DFT results

- monoclinic Hg1 Mg2 Se3 [Cc, No. 9], Tl atom occupying a Hg lattice site, 1/6 substitution: r2SCAN (remark: doubtful: the moment doesn't fit the electron count, so bands are partly filled on this k-mesh) total spin magnetic moment of the cell 0.750 μ_B, largest single-site spin moment (m_max) 0.155 μ_B
- InNH5OF4 [P-1], neutral H vacancy (site 2 of 5), 24-atom cell: r2SCAN total spin magnetic moment of the cell 1 μ_B
- CoNiCuSi [F-43m], Ir substituting for Co, 1 in 8: EV93 (remark: doubtful) total spin magnetic moment of the cell 2.765 μ_B, largest single-site spin moment (m_max) 0.440 μ_B
- AgInSe2 [R-3m], V substituting for Ag, 1 in 7: r2SCAN (remark: doubtful: the moment doesn't fit the electron count, so bands are partly filled on this k-mesh) total spin magnetic moment of the cell 2.912 μ_B, largest single-site spin moment (m_max) 2.646 μ_B
- ScSbSe2Te, neutral Te-on-Sb antisite (site 3 of 3) in a sheet, 30-atom cell: PBEsol (remark: doubtful) total spin magnetic moment of the cell 0.330 μ_B, largest single-site spin moment (m_max) 0.083 μ_B
- rhombohedral Cl6 In1 Na3 [R3, No. 146], Mg atom occupying a Na lattice site (site 3 of 3), 1/9 substitution: r2SCAN+SOC total spin magnetic moment of the cell 0.983 μ_B, largest single-site spin moment (m_max) 0.422 μ_B, highest atom-resolved orbital moment mL in absolute value 0.000 μ_B
- Zr3SnO8 [P-43m], In substituting for Zr, 1 in 12: r2SCAN total spin magnetic moment of the cell 1 μ_B, largest single-site spin moment (m_max) 0.050 μ_B
- Mg3Nb6O11 [P-3m1], Se substituting for Mg (6-fold site), 1 in 6: PBEsol (remark: doubtful: the moment doesn't fit the electron count, so bands are partly filled on this k-mesh) total spin magnetic moment of the cell 0.738 μ_B, largest single-site spin moment (m_max) 0.035 μ_B
- MgVO3 [Cmcm], Pd substituting for Mg, 1 in 6: SOGGA total spin magnetic moment of the cell 4 μ_B, largest single-site spin moment (m_max) 0.878 μ_B
- trigonal As1 Be1 H1 Sr1 [P3m1, No. 156], neutral As vacancy defect, 36-atom simulation cell: r2SCAN total spin magnetic moment of the cell 1 μ_B, largest single-site spin moment (m_max) 0.025 μ_B
- orthorhombic Ba2 Hg1 S3 [Pnma, No. 62], Sb atom occupying a S lattice site (site 1 of 3), 1/24 substitution: GAM total spin magnetic moment of the cell 1.002 μ_B, largest single-site spin moment (m_max) 0.287 μ_B
- cubic strontium metasilicate (SrSiO3) [Pm-3m, No. 221], neutral F interstitial, 40-atom simulation cell: SOGGA total spin magnetic moment of the cell 1 μ_B, largest single-site spin moment (m_max) 0.405 μ_B
- monoclinic ordered Hf0.75Zr0.25S1.25Te0.75 [Pm, No. 6], neutral Te vacancy defect (next to 1 Hf and 2 Zr), 24-atom simulation cell: vdW-DF2 (remark: doubtful: the moment doesn't fit the electron count, so bands are partly filled on this k-mesh) total spin magnetic moment of the cell 0.769 μ_B, largest single-site spin moment (m_max) 0.223 μ_B
- trigonal Cd1 Pb2 S1 Te2 [P-3m1, No. 164], neutral antisite Te on the Cd sublattice, 24-atom simulation cell: TPSS (remark: doubtful) total spin magnetic moment of the cell 0.432 μ_B, largest single-site spin moment (m_max) 0.082 μ_B
- chalcopyrite AgGaS2 [I-42d], Bi substituting for Ag, 25% Bi: r2SCAN (remark: doubtful: the moment doesn't fit the electron count, so bands are partly filled on this k-mesh) total spin magnetic moment of the cell 0.925 μ_B, largest single-site spin moment (m_max) 0.303 μ_B
- TiSi7C8 [Cm], P substituting for C (site 6 of 8), 1 in 16: vdW-DF-C09 (remark: doubtful: the moment doesn't fit the electron count, so bands are partly filled on this k-mesh) total spin magnetic moment of the cell 0.846 μ_B, largest single-site spin moment (m_max) 0.348 μ_B